First-principles data

formula	functional	remark	ΔH‡(298 K) relative to separated reactants on the singlet surface [kJ mol⁻¹]
vapor-phase exchange reaction of MoOF4 with SiH3N(CH3)2 yielding MoO(N(CH3)2)F3 + SiH3F	PBE0-D3(BJ)//ωB97X-D3(BJ) (ωB97X-V for some structures)	not checked against measurements	-17.3